Computed values

Task: estimate the optB88-vdW//rev-vdW-DF2 result for the reaction RhCp(CO)2* + O* → RhCp(CO)* + CO2* on Rh(211) precovered with 7.9 O per nm² (1.78 nm² cell) (remark: the same calculation in rev-vdW-DF2 missed its lab check on clean surfaces' barriers; the layer rearranges into a higher form than its reference, and a lower one may exist; the clean surface's value is doubtful; the barrier may be too low, as DFT didn't follow the whole path; the clean surface was searched harder than the layer; the clean surface's cell may differ in width).
Answer: transition-state energy relative to that on the clean surface, both referenced to the gas phase 3.30 eV

Task: estimate the r2SCAN+rVV10//rev-vdW-DF2 result for the step CH3CH2I* → C2H5* + I* on DMPD-precovered Ru(0001) (1.3 DMPD/nm²) (1.59 nm² cell, dmpd: 2,4-dimethylpentadienyl) (remark: the same calculation in rev-vdW-DF2 missed its lab check on clean surfaces' barriers; the clean surface's cell may differ in width; further bonds break past the saddle).
Answer: transition-state energy relative to that on the clean surface, both referenced to the gas phase 0.26 eV